v2-sregTM gives Ca1 Ni4 O8 [R-3m] (-0.5% strain applied along the [0001] axis) a D(E) averaged from about 0.4 eV below to about 0.4 eV above E<sub>F</sub> of 0.427 states/eV per atom, a spin polarization near E<sub>F</sub> of 26.24 % and a maximum local spin moment of 1.537 Bohr magnetons.

DFT-r2SCAN predicts that C1 N2 Ta2 V1 [Cm] has a theoretical density of 12.17 g/cm³, an average nearest-neighbor distance ⟨d<sub>NN</sub>⟩ of 2.137 Å, a unit-cell edge length a of 7.559 Å, a cell length b of 2.924 Å, a length of lattice vector c of 5.738 Å and a β (conventional cell) of 103.0 deg.

GFN1-xTB (tight binding) gives SC16 GaAs (+2% strain applied along the [001] axis) a lowest zone-center optical phonon frequency (negative if imaginary) of 51.73 cm^-1.

DFT-r2SCAN predicts that In1 O1 Sc1 Y2 [P4/mmm] has an atomic volume of 20.4 Å³/atom.

MS-PBEl predicts that chalcopyrite CuGaS<sub>2</sub> (-1.5% equibiaxial strain in (001)) has a calculated lowest direct band-gap energy E<sub>dir</sub> of 1.073 eV. In experiments on unstrained CuGaS2 (chalcopyrite, I-42d), the band gap is 2.48 eV (polycrystal, 300 K, direct, photoacoustic spectroscopy).

DFT-PBEsol gives C1 Si9 [Imm2] a compression modulus of 104 GPa.

revPBE0 gives Ag2Ga2S3Te [C2] (remark: without LO-TO splitting) a highest optical phonon frequency at Γ of 342 cm^-1.

r2SCAN+SOC gives Tl3TeI [C2/m] a calculated VBM–CBM gap of 0.56 eV.